At the r2SCAN meta-GGA level, BaSr3S4 (I4/mmm) shows a mass density of 3.77 g/cm3, a signed distance to the hull of all other phases (positive above) of 22 meV/atom and an energy of cohesion of 4.84 eV per atom.

According to r2SCAN meta-GGA, Sr3GeO (Pnma) has a mass density of 4.53 g/cm3, a signed distance to the hull of all other phases (positive above) of -17 meV/atom and an energy of cohesion of 4.02 eV per atom.

At the r2SCAN meta-GGA level, LiNiFeO4 (C2/m) shows a mass density of 4.56 g/cm3, a signed distance to the hull of all other phases (positive above) of 32 meV/atom and an energy of cohesion of 4.68 eV per atom.

According to DFT (PBE), CdHgGd (P6_3/mmc, No. 194) has a mass density of 10.40 g/cm3, a signed distance to the hull of all other phases (positive above) of -1 meV/atom, an energy of cohesion of 1.95 eV per atom and a DOS(E_F) of 0.79 per eV per atom.

According to r2SCAN+U, MnSbO4 (I41md) has a mass density of 6.08 g/cm3, a signed distance to the hull of all other phases (positive above) of 12 meV/atom and a DOS(E_F) of 0.02 per eV per atom.

At the r2SCAN meta-GGA level, Be6LiH13 (P2_1, No. 4) shows a mass density of 0.77 g/cm3 and a signed distance to the hull of all other phases (positive above) of 18 meV/atom.

At the DFT (PBE) level, HfLi2O3 (C2/c, No. 15) shows a mass density of 6.49 g/cm3, a signed distance to the hull of all other phases (positive above) of -19 meV/atom and an energy of cohesion of 5.93 eV per atom. Experiment gives HfLi2O3 (Cc) a density of 6.54 g/cm³ (directly measured, not X-ray density).

According to r2SCAN meta-GGA, BaTaS3 (P63/mmc) has a mass density of 5.82 g/cm3, an energy of cohesion of 5.53 eV per atom and a DOS(E_F) of 0.23 per eV per atom. In the lab, BaTaS3 (P63/mmc) shows a density of 5.8 g/cm³ (hexagonal, BaVS3 type).

At the DFT (PBE) level, NiSc2 (I4/mcm, No. 140) shows a mass density of 4.28 g/cm3, a signed distance to the hull of all other phases (positive above) of 61 meV/atom, an energy of cohesion of 4.64 eV per atom and a DOS(E_F) of 1.92 per eV per atom.

At the r2SCAN meta-GGA level, TiSr2LiN3 (P4/nmm, No. 129) shows a mass density of 4.43 g/cm3, an energy of cohesion of 4.57 eV per atom and a DOS(E_F) of 0.03 per eV per atom.

At the r2SCAN+rVV10 level, PbPdO2 (Imma) shows a mass density of 9.61 g/cm3, a signed distance to the hull of all other phases (positive above) of -21 meV/atom, an energy of cohesion of 4.28 eV per atom and a DOS(E_F) of 0.02 per eV per atom.

At the r2SCAN+rVV10 level, vacancy-ordered double perovskite HfCs2Br6 shows a mass density of 4.91 g/cm3, a signed distance to the hull of all other phases (positive above) of -103 meV/atom and an energy of cohesion of 3.82 eV per atom.

According to r2SCAN+rVV10, PdS2Br6 (P-1, No. 2) has a mass density of 4.24 g/cm3, a signed distance to the hull of all other phases (positive above) of 20 meV/atom and an energy of cohesion of 2.33 eV per atom.

According to r2SCAN+U+rVV10, delafossite AgCrO2 (R-3m) has a mass density of 6.74 g/cm3 and a signed distance to the hull of all other phases (positive above) of -80 meV/atom. In the lab, AgCrO2 (R-3m) shows a density of 6.63 g/cm³ (delafossite type).

At the r2SCAN meta-GGA level, MoZnN2 (R3m, No. 160) shows a mass density of 7.48 g/cm3, a signed distance to the hull of all other phases (positive above) of 10 meV/atom and an energy of cohesion of 4.60 eV per atom.

At the r2SCAN meta-GGA level, HfCoCuAl4 (P4/mmm) (no spin) shows a mass density of 6.39 g/cm3, an energy of cohesion of 4.62 eV per atom and a DOS(E_F) of 0.35 per eV per atom.

According to r2SCAN meta-GGA, LaScGe (Pnma) has a mass density of 5.49 g/cm3, a signed distance to the hull of all other phases (positive above) of 16 meV/atom, an energy of cohesion of 4.76 eV per atom and a DOS(E_F) of 0.41 per eV per atom.

At the DFT (PBE) level, GaPt4Mn3 (P4/mmm, No. 123) shows a mass density of 14.29 g/cm3, a signed distance to the hull of all other phases (positive above) of 20 meV/atom, an energy of cohesion of 5.05 eV per atom and a DOS(E_F) of 0.11 per eV per atom.

At the DFT (PBE) level, Zr2FeNaF11 (C2/m, No. 12) shows a mass density of 3.48 g/cm3, a signed distance to the hull of all other phases (positive above) of -12 meV/atom and an energy of cohesion of 5.35 eV per atom.

According to r2SCAN meta-GGA, RbOH·2H2O (P4mm, No. 99) has a mass density of 2.59 g/cm3, a signed distance to the hull of all other phases (positive above) of -8 meV/atom and an energy of cohesion of 3.55 eV per atom.

At the DFT (PBE) level, V2MgO6 (C2/m, No. 12) shows a mass density of 2.98 g/cm3, a signed distance to the hull of all other phases (positive above) of -1 meV/atom and an energy of cohesion of 5.91 eV per atom.

According to r2SCAN+rVV10, Ni2MnF8 (P-1) has a mass density of 4.24 g/cm3, a signed distance to the hull of all other phases (positive above) of 84 meV/atom and an energy of cohesion of 4.25 eV per atom.

At the r2SCAN+U level, Mo2MnO7 (R-3m, No. 166) shows a mass density of 2.71 g/cm3 and a signed distance to the hull of all other phases (positive above) of 38 meV/atom.

According to DFT-LDA, V3CAs (Pnma, No. 62) has a mass density of 6.98 g/cm3 and a DOS(E_F) of 0.86 per eV per atom.

According to r2SCAN meta-GGA, BeLi2Si5N8 (P1, No. 1) has a mass density of 3.12 g/cm3 and an energy of cohesion of 5.56 eV per atom.

At the r2SCAN+rVV10 level, K2(HF)3(HF2)F·H2O (C2/m, No. 12) shows a mass density of 1.99 g/cm3, a signed distance to the hull of all other phases (positive above) of 54 meV/atom and an energy of cohesion of 3.55 eV per atom.

At the r2SCAN meta-GGA level, La4O5 (P-3m1, No. 164) shows a mass density of 6.00 g/cm3, a signed distance to the hull of all other phases (positive above) of 33 meV/atom and an energy of cohesion of 6.70 eV per atom.

According to DFT (PBE), Ge3B2O9 (C2, No. 5) has a mass density of 2.93 g/cm3, a signed distance to the hull of all other phases (positive above) of 4 meV/atom and an energy of cohesion of 5.57 eV per atom.

According to r2SCAN+U+rVV10, Mn2Li11Br2Cl13 (Immm, No. 71) has a mass density of 2.55 g/cm3.

At the DFT (PBE) level, Co3TiB2 (P6/mmm, No. 191) shows a mass density of 6.95 g/cm3, a signed distance to the hull of all other phases (positive above) of 75 meV/atom, an energy of cohesion of 5.94 eV per atom and a DOS(E_F) of 0.53 per eV per atom.

At the DFT (PBE) level, BeB (R-3m) shows a mass density of 2.34 g/cm3, a signed distance to the hull of all other phases (positive above) of 182 meV/atom, an energy of cohesion of 4.82 eV per atom and a DOS(E_F) of 0.15 per eV per atom.

According to r2SCAN meta-GGA, SnNiLa2O6 (P2_1/c, No. 14) has a mass density of 7.09 g/cm3, a signed distance to the hull of all other phases (positive above) of 6 meV/atom and an energy of cohesion of 5.98 eV per atom.